DFT results

With r2SCAN+rVV10, we obtain for Ba6TeSe2S3 (C2/m) a Ba RMS displacement per axis at 0 K of 0.040 Å, a Te RMS displacement per axis at 0 K of 0.040 Å, a Se RMS displacement per axis at 0 K of 0.047 Å and a S RMS displacement per axis at 0 K of 0.058 Å. With HSE06+SOC, we obtain for CrB-type vanadium monoboride (Cmcm) an intrinsic σ/τ along c at 300 K of 400 ×10¹⁸ per Ω m s, an intrinsic σ/τ along c at 600 K of 390 ×10¹⁸ per Ω m s and an intrinsic σ/τ along c at 900 K of 390 ×10¹⁸ per Ω m s. With r2SCAN meta-GGA, we obtain for Hf2Pt2AlSb (I-42d) an electronic part of the relative permittivity (ε_el) of 15.0, an ε_ion of 4.26, a refractive index of 3.87, a birefringence δ of 0.024, a normal-incidence reflectivity from ε_∞ of 0.348 and an electronic dipole polarizability of 24.2 Å³ per formula unit. With r2SCAN meta-GGA, we obtain for perovskite copper selenite (T = 300 K) a frequency ω at which the normalized cumulative κ_L of 100 nm grains reaches 50% of 71 cm^-1 and a frequency ω at which the normalized cumulative κ_L of 100 nm grains reaches 90% of 195 cm^-1.